Calculated properties

Fm-3m SrF2(110) on Fd-3m CoAl2O4(110) / r²SCAN+rVV10 / interface separation energy 1.08 J/m^2 / shortest interfacial contact distance 1.88 Å / interface dipole -1.92 eV